Computed values

| crystal | symmetry | case | functional | result |
|---|---|---|---|---|
| Hf5CN4 | R-3m | ε_biax = +3% in the (0001) plane, all other strains zero | GGA-PBE | mean nearest-neighbour (NN) spacing 2.310 Å; minimum first-shell coordination distance d_min of Hf 2.302 Å; distance from Hf to its farthest first-shell neighbor 2.376 Å |
| SrPbTi2O6 | P4/mmm | ε_biax = +2.4% in the (001) plane, all other strains zero | GGA-PBE | mean nearest-neighbour (NN) spacing 2.163 Å; minimum first-shell coordination distance d_min of Ti 1.965 Å; distance from Ti to its farthest first-shell neighbor 2.023 Å |
| ordered Zr0.25Ti0.75N | C2/m | ε_biax = +3% in the (010) plane, all other strains zero | GGA-PBE | mean nearest-neighbour (NN) spacing 2.148 Å; minimum first-shell coordination distance d_min of Ti 2.111 Å; distance from Ti to its farthest first-shell neighbor 2.357 Å |
| A-site-ordered spinel CuGaCr4S8 | - | +2% uniaxial deformation along [111], cell otherwise fixed | GGA-PBE | mean nearest-neighbour (NN) spacing 2.351 Å; minimum first-shell coordination distance d_min of Cr 2.380 Å; distance from Cr to its farthest first-shell neighbor 2.460 Å |
| Ge4SSe3 | Pm | +2% uniaxial strain along [100], other dimensions held | r2SCAN+rVV10 | mean nearest-neighbour (NN) spacing 2.506 Å; minimum first-shell coordination distance d_min of Ge 2.416 Å; distance from Ge to its farthest first-shell neighbor 2.571 Å |
| HfZrN2Br2 | - | sheet, +6% uniaxial strain in its plane, at right angles to a shortest lattice vector | LDA | mean nearest-neighbour (NN) spacing 2.339 Å; thickness t measured between outermost atomic centres 6.363 Å; minimum first-shell coordination distance d_min of Br 2.800 Å; distance from Br to its farthest first-shell neighbor 3.212 Å; in-plane transverse strain -2.155 % |
| tetragonal YOCl | P4/nmm | +4.5% biaxial strain in the (110) plane, other dimensions held | GGA-PBE | mean nearest-neighbour (NN) spacing 2.556 Å; minimum first-shell coordination distance d_min of O 2.275 Å; distance from O to its farthest first-shell neighbor 2.275 Å |
| CaOsO3 | I4/mcm | +2.25% uniaxial deformation along [110], cell otherwise fixed | GGA-PBE | mean nearest-neighbour (NN) spacing 2.078 Å; minimum first-shell coordination distance d_min of Ca 2.389 Å; distance from Ca to its farthest first-shell neighbor 2.390 Å |